When the neutral point defect V(Cu) in Co2NiCuAl4 (space group Amm2) (32-atom simulation cell) is calculated with TM, the density of states within about 0.4 eV of the Fermi energy is 0.490 states/eV per atom.

When As substituting for Se in TaMoS3Se (space group R3m) (1 in 4) is calculated with optB88-vdW, the density of states within about 0.4 eV of the Fermi energy is 0.596 states/eV per atom.

We ran HSE06 on the (010) facet of IrIn3 (space group Pnma) (4.2 Å thick film) and found that its E_vac − EF is 3.95 eV.

When the (100) facet of BaMnRuP2 (space group I-4m2) (3.9 Å thick film) is calculated with WC, the magnetic moment per atom is 0.70 μB/atom.

When Re substituting for Ga (site 2 of 2) in CaGa4O7 (space group C2/c) (1 in 8) is calculated with TASK, the net spin magnetization integrated over the cell is 2 μ_B and the maximum local spin moment is 1.792 μ_B.

We ran HSEsol on Ti2CoNiPt4Al4 (space group Cm) (remark: doubtful: the average over energy may be far from the value at the Fermi level itself, and can even change the other way) and found that its density of states within about 0.4 eV of the Fermi energy is 0.506 states/eV per atom.

When Bi8Se3 (space group C2/m) is calculated with r²SCAN+D3(BJ), the lattice parameter a is 7.570 angstrom, the unit-cell edge length b is 4.352 angstrom and the cell parameter along the c axis is 21.72 angstrom.

We ran LAK on PtNi3Ge4 (space group Pm) (remark: doubtful: it includes the strain energy of another functional's geometry) and found that its formation energy from the elements is -0.21 eV atom⁻¹.

When the (010) facet of Hg2Zn3S4Se (space group Cm) (3.9 Å thick film) is calculated with r2SCAN, the surface energy is 0.30 J/m².

When 2H-niobium diselenide is calculated with r²SCAN+D3(BJ), the lattice parameter a is 3.457 angstrom and the cell parameter along the c axis is 12.91 angstrom. Experimentally, it has a = 3.45, c = 12.54 Å (X-ray diffraction).

We ran rVV10 on the neutral point defect Ca(i) in Ca3Cu2O4Br2 (space group I4/mmm) (33-atom supercell, elemental reference states) and found that its ΔEf is -0.63 eV.

When the (110) surface of Nb3Au (space group P4/mmm) (7.1 Å film) is calculated with HSE06, the E_vac − EF is 4.43 eV.